First-principles data

| Formula | Space group | Case | Theory | Remark | Result |
|---|---|---|---|---|---|
| zinc oxide (ZnO) | - | substitutional palladium on the zinc site, charge 0, spin 1, about Cs symmetry, nucleus: Zn with 4 O at 1.96 to 1.98 Å, 3.16 Å from the atom with the most spin, mean of 2 alike | hybrid DFT (HSE06) | the isotropic part lacks core polarization | smallest-magnitude principal value of the ⁶⁷Zn hyperfine tensor -1.36 MHz; middle ⁶⁷Zn A-tensor principal value (ordered by magnitude) -1.50 MHz; ⁶⁷Zn principal hyperfine coupling constant (largest in magnitude) -2.42 MHz |
| IGZO (InGaZnO₄) | P2/m | lithium–zinc complex (Li_Zn–Zn_Ga), Ga and Zn ordered in rows, charge -1, spin 1/2, about C1 symmetry, nucleus: In with 6 O at 2.14 to 2.25 Å, 3.11 Å from the atom with the most spin | PBEsol on HSE06 geometries | - | ¹¹⁵In nuclear quadrupole coupling constant 190 MHz; spin-up minus spin-down electron count in the atom's Voronoi cell -0.002 electrons |